Crystal, Symmetry, Functional, Plasma frequency [eV], "vF,rms [×10⁵ m/s]", Product of electrical resistivity ρ and carrier mean free path λ [×10⁻¹⁶ Ω m²], Minimum plasma frequency [eV], Maximum plasma energy ħω_p [eV], Resistivity × MFP along the best axis [×10⁻¹⁶ Ω m²]
Cu2Au7Al2 intermetallic, C2/m, r2SCAN meta-GGA, 6.19, 9.23, 12.3, 5.50, 6.65, 11.0
MnFe3Al4 intermetallic, P4/mmm, r2SCAN meta-GGA, 2.97, 3.34, 19.7, 2.73, 3.08, 17.7
Cu4Au5Al intermetallic, P4/mmm, r2SCAN meta-GGA, 7.25, 10.3, 10.1, 7.02, 7.37, 9.42
barium magnesium silver germanide Ba2MgAg4Ge3, P-4m2, r2SCAN meta-GGA, 3.83, 5.86, 21.0, 2.87, 4.22, 17.6